We ran vdW-DF-cx on CdMg5Se6 (space group P3m1) and found that its average volume per atom is 27.1 Å3/atom.
We ran SevenNet-l3i5 (machine-learned potential) on MnCoBiSb3 (space group Pm) and found that its average volume per atom is 22.5 Å3/atom.